First-principles data

When Li2AuSb in F-43m (+2.4% uniaxial strain along [111], other dimensions held) is calculated with r2SCAN, the density of states within about 0.2 eV of the Fermi energy is 0.057 states/eV per atom, the strain-induced change in total energy is 3.786 meV/atom and the uniaxial stress σ (positive in tension) is 2.808 GPa.

We ran r2SCAN on Cs3YBr6 in Fm-3m (at 3 GPa) and found that its length of lattice vector a is 11.73 Å, its density ρ is 3.984 g/cc, its average nearest-neighbor distance ⟨dNN⟩ is 3.041 Å, its shortest Cs nearest-neighbour distance is 3.156 Å, its maximum first-shell bond length around cesium is 4.152 Å and its (V − V0)/V0 is -13.72 %.

When ZnGeS3 in R3m is calculated with PBE+D3(BJ), the density of states within about 0.2 eV of the Fermi energy is 0.250 states/eV per atom.

We ran PBE on NbO2 in C2/m (+2.25% biaxial strain in the (001) plane) and found that its length of lattice vector a is 13.56 Å, its cell parameter along the b axis is 3.973 Å, its length of lattice vector c is 6.792 Å, its density ρ is 4.889 g/cc, its average nearest-neighbor distance ⟨dNN⟩ is 1.964 Å and its shortest Nb nearest-neighbour distance is 1.788 Å. As measured, unstrained NbO2 (I41/a) has a density of 5.9 g/cm³ (X-ray).

When KI in Cmcm is calculated with optB88-vdW, the calculated energy gap is 3.49 eV. Measurements on KI (Fm-3m) find a band gap of 6.3 eV.

When Ca2TiCrO6 in P4/mmm (at 12 GPa) is calculated with PBE, the length of lattice vector a is 3.755 Å, the length of lattice vector c is 7.536 Å, the density ρ is 4.314 g/cc, the average nearest-neighbor distance ⟨dNN⟩ is 2.024 Å, the shortest Cr nearest-neighbour distance is 1.856 Å and the maximum first-shell bond length around chromium is 1.877 Å.

We ran PBEsol on Co3Pd in C2/m (spins ferromagnetic) and found that its volume per atom is 11.6 A^3/atom.

When Li2TaNbO6 in R3 (+0.8% uniaxial strain along [0001]) is calculated with PBE, the strain averaged over the two transverse directions is -0.207 %.

We ran CHGNet 0.3.0 (machine-learned potential) on InGa3O6 in R3 (+3% biaxial strain in the (0001) plane) and found that its volume per atom is 11.1 A^3/atom.

We ran PBE on δ-TiCu and found that its density of states within about 0.2 eV of the Fermi energy is 1.133 states/eV per atom and its mean carrier speed at the Fermi energy is 4.040 10⁵ m/s.

When AgInBi2 in P-6m2 is calculated with SCAN (remark: doubtful), the density of states within about 0.2 eV of the Fermi energy is 0.532 states/eV per atom.

When wurtzite CdS in P63mc is calculated with PBE+D3(BJ), the relative energy vs. the sphalerite-type polymorph is -0.93 meV/atom.

We ran PBE on Pb2ZrHfO6 in P4/mmm (at 9 GPa) and found that its volume per atom is 13.8 A^3/atom.

When Pb2HfTiO6 in P4/mmm (at 10 GPa) is calculated with PBEsol, the volume per atom is 12.4 A^3/atom.

We ran PBEsol on Y2Sc2InN5 in I4mm (-2% biaxial strain in the (001) plane) and found that its calculated energy gap is 0.24 eV.

When WAs2O7 in P21/c (+2.4% biaxial strain in the (010) plane) is calculated with PBE (remark: doubtful), the hole effective mass (harmonic mean over directions) is 3.089 m₀.

We ran rigid-ion Morse (force field) on Mg4Zn3O7 in R-3m (+1.2% biaxial strain in the (0001) plane) and found that its strain-induced change in total energy is 2.972 meV/atom and its mean biaxial stress (tension positive) is 4.170 GPa.

We ran vdW-DF on LiIrIn2 in Fm-3m and found that its B0 is 89 GPa.

When WMo in Cmme is calculated with PBEsol, the density of states within about 0.2 eV of the Fermi energy is 0.547 states/eV per atom and the mean carrier speed at the Fermi energy is 7.403 10⁵ m/s.

We ran PBEsol on Pd2Si in Fm-3m (+1% biaxial strain in the (001) plane) (remark: without LO-TO splitting) and found that its highest phonon wavenumber at q = 0 (without LO–TO splitting) is 327 cm^-1.

When Na2PdH2 in I4/mmm is calculated with SevenNet-0 (machine-learned potential), the E_f is -0.30 eV/atom.

We ran PET-OMat-S (machine-learned potential) on NaAgSe in P4/nmm (remark: without LO-TO splitting) and found that its highest phonon wavenumber at q = 0 (without LO–TO splitting) is 157 cm^-1.

When Ba3HfTi2O9 in P4/mmm is calculated with PBE (remark: doubtful), the hole effective mass (harmonic mean over directions) is 1.217 m₀.

We ran PBE on SiTeO4 in Cmmm and found that its volume per atom is 11.2 A^3/atom.